DFT results

Compound & Symmetry & Case & Theory & Lowest optical phonon frequency at Γ (imaginary shown as negative) [cm^-1] \\
\hline
tetragonal BaCa$_2$PBi & No. 99 & - & DFT-r2SCAN & 55.40 \\
orthorhombic TiTa$_2$C$_2$ & No. 71 & - & PET-OMAD-S (machine-learned potential) & 158.8 \\
orthorhombic TaZr$_3$C$_2$N$_2$ & No. 65 & - & PET-OMAD-S (machine-learned potential) & 124.8 \\
monoclinic PbHg$_3$TeSe$_3$ & No. 8 & in the CdHg$_3$TeSe$_3$ lattice & PET-OMat-S (machine-learned potential) & 14.18 \\
LaTiRh2Zn & I-4m2 & on the lattice of LaTiPt2Zn & DFT-HSE06 & 73.31 \\
trigonal GeSi$_5$C$_5$Sn & No. 156 & at 10 gigapascals & PET-MAD-S 1.6 (machine-learned potential) & 76.68 \\
orthorhombic Hf$_2$WN & No. 71 & - & N12 & 131.0 \\
tetragonal Sc$_2$HfCu & No. 123 & - & DFT-r2SCAN & 100.2 \\